Calculated properties

- orthorhombic CaPdIn2 [Cmcm], dilute Si solute: r²SCAN (remark: it replaces In; with a chemical potential of -0.55 eV for the replaced atom) solution energy relative to the elemental solute -0.02 eV